Crystal & Symmetry & Case & Functional & ΔEf [eV atom⁻¹] & observed \\
\hline
Na9In6VS16 & #3 & - & HSE06 & -1.0 & - \\
CuPtSe2 & P21/m & - & r2SCAN+rVV10 & -0.3 & - \\
Sr2V2O5 & #40 & - & r2SCAN+U & -2.8 & - \\
Nb2VO5 & Pca21 & - & r2SCAN+U & -2.7 & - \\
Ni2MoO6 & P-1 & - & r2SCAN+U & -1.3 & - \\
ZrSnGe2 & #25 & - & r2SCAN & -0.4 & - \\
V4Sb5 & #51 & - & r2SCAN+rVV10 & -0.2 & - \\
PrCuO3 & Imma & - & r2SCAN+U & -2.2 & - \\
Ti2W8Mn5 & #136 & - & r2SCAN & 0.0 & - \\
NiAlTaO6 & #13 & - & r2SCAN+U & -2.4 & - \\
MgScSbO5 & #13 & ISPIN = 1 & r2SCAN+rVV10 & -2.7 & - \\
CaAgSF & #129 & - & r2SCAN & -2.2 & - \\
Ti2TaVN6 & Pmn21 & - & r2SCAN & -1.1 & - \\
MgCrAs & P4/nmm & - & r2SCAN & -0.5 & - \\
Te2SO7 & Pmn21 & - & HSE06+D3 & -1.2 & - \\
GeMo2N4 & #39 & - & r2SCAN & -0.4 & - \\
Co2Ni6Cu2H5 & #164 & - & PBEsol & -0.1 & - \\
Na2Ti3F8 & #12 & - & r2SCAN+U & -3.2 & - \\
Mn3Pd5 & #65 & - & r2SCAN & -0.5 & - \\
Ru3AlSb4 & #10 & - & r2SCAN+rVV10 & -0.3 & - \\
ordered Hg0.5Zn0.5Se & #122 & - & r2SCAN & -0.5 & - \\
Ti2CrMn2C2 & I4/mmm & - & r2SCAN & -0.5 & - \\
LaRh & #194 & - & r2SCAN & -0.5 & LaRh (Cmcm): formation enthalpy -113 kJ/mol (298 K, high temperature calorimetry) \\
Mn2Fe2O5 & #156 & - & r2SCAN+U+rVV10 & -1.8 & - \\